Simulation summary

With HSE, we obtain for nickel on the aluminum site (Ni(Al)) in Al3InP4 (P-43m, no. 215) (ordered alloy, elemental reference states for all atomic chemical potentials) (remark: a hybrid suits this metal reservoir poorly; not checked against measurements) a formation energy with the Fermi level at midgap of 1.73 eV, a defect charge state q (EF at midgap) of -1 e, an E_f(q = 0, EF = E_VBM) of 2.34 eV, an E_f(q = -1, EF = E_VBM) of 2.93 eV and an E_f(q = -2, EF = E_VBM) of 5.00 eV.
With rev-vdW-DF2 with HSE06 band edges, we obtain for magnesium in an interstitial position (Mg(i)) in luzonite AlGa3As4 (ordered alloy, elemental reference states for all atomic chemical potentials) (remark: a lower state may be missing; not checked against measurements) a formation energy with the Fermi level at midgap of 1.35 eV and a defect charge state q (EF at midgap) of 2 e.